Simulation summary

Al4NiSi2Y2 [I4/mmm, No. 139] was studied in PET-OMat-S (machine-learned potential), where its bulk modulus equals 93 GPa. AsHLi2Sr [Cmcm, No. 63] was studied in DFT (r2SCAN), where its bulk modulus equals 39 GPa. Within PET-OMat-S (machine-learned potential), Ta4VMn5 [P4/mmm] is found to have a bulk modulus of 226 GPa. BaCoO8Sr3Ti [Amm2, No. 38] was studied in PET-OMat-S (machine-learned potential), where its bulk modulus equals 109 GPa. cubic antiperovskite HNa3Te was studied in hybrid DFT (HSE06), where its bulk modulus equals 26 GPa. InGa3AsSb3 [Cm] was studied in DFT (PBEsol), where its bulk modulus equals 60 GPa. Ba2NbO6Sn [Fm-3m, No. 225] was studied in DFT (PBEsol), where its bulk modulus equals 138 GPa. Ca3F8Mg [Immm, No. 71] was studied in DFT (PBEsol), where its bulk modulus equals 74 GPa. In2TeSe [P63mc] was studied in MACE-MPA-0+D3(BJ) (machine-learned potential), where its bulk modulus equals 25 GPa. MgPt2Al [P4/mmm] was studied in PET-OMat-S (machine-learned potential), where its bulk modulus equals 143 GPa. Au3BiInSb [Amm2, No. 38] was studied in PET-OMat-S (machine-learned potential), where its bulk modulus equals 69 GPa. Within DFT (r2SCAN), Ta3Pt [Pm-3n] is found to have a bulk modulus of 241 GPa.